Q: What does rev-vdW-DF2//r2SCAN+rVV10 give for the reaction [C5H14NSi]* + Hf(MeCp)2Me2 → Me* + [C5H14NSi]Hf(MeCp)2Me* (Hf(MeCp)2Me2 = dimethylbis(methylcyclopentadienyl)hafnium) at a full inhibitor layer of (dimethylamino)trimethylsilane (bound by SiMe3(NMe2) → SiC5H14N* + ½ H2; 1.9 per nm²) on clean Ru(0001) surface (surface cell area 1.57 nm²) (remark: not checked against measurements)?
A: The reaction energy (from the separated reactants to the adsorbed products) is 0.15 eV.

Q: What does optB88-vdW//r2SCAN+rVV10 give for the reaction [CH3O3S]* + Ru(tmm)(CO)3 → [CH3O3S]Ru(tmm)(CO)2* + CO (Ru(tmm)(CO)3 = tricarbonyl(trimethylenemethane)ruthenium) at a full inhibitor layer of methanesulfonic acid (bound by MeSO3H → CH3SO3* + ½ H2; 5.6 per nm²), less one molecule per cell, on clean TiN(100) (surface cell area 1.78 nm²) (remark: not checked against measurements; its electronic state is in doubt)?
A: The reaction energy (from the separated reactants to the adsorbed products) is 0.00 eV.

Task: estimate the transition-state theory on optB88-vdW//r2SCAN+rVV10 result for tris(methylcyclopentadienyl)yttrium adsorbed on a-SiO$_2$ with a surface OH coverage of 4.1 per nm² (lateral cell area 1.45 nm², under 10 Pa of gas) (remark: not checked against measurements; one patch of a glass that a learned potential made; the slab has a lower form).
Answer: log10 of the equilibrium fractional coverage by the intact molecule, ignoring reactions (250 °C) -0.2

Task: estimate the transition-state theory on optB88-vdW//r2SCAN+rVV10 result for the reaction Ge-H* + Ru(tmm)(CO)3 → Ge-Ru(CO)3(tmm·H)* (Ru(tmm)(CO)3 = tricarbonyl(trimethylenemethane)ruthenium) at a full inhibitor layer of (dimethylamino)trimethylsilane (bound by SiMe3(NMe2) + H* → SiC3H9* + C2H7N; 3.3 per nm²) on Si$_{0.5}$Ge$_{0.5}$(100) with Si–Ge dimers each carrying OH on the Si and H on the Ge, the OH alternating sides along the row (lateral cell area 1.22 nm², under 10 Pa of gas) (remark: not checked against measurements; a structure isn't fully relaxed; from a constrained structure, not a true saddle; one random arrangement of the alloy; with estimated vibrations).
Answer: Arrhenius activation energy of the reaction from the adsorbed state (250 °C) 4.71 eV, log10 of the rate constant of the reaction from the adsorbed state in s⁻¹ (250 °C) -32.5 and log10 of the reaction probability per collision (250 °C) -45.1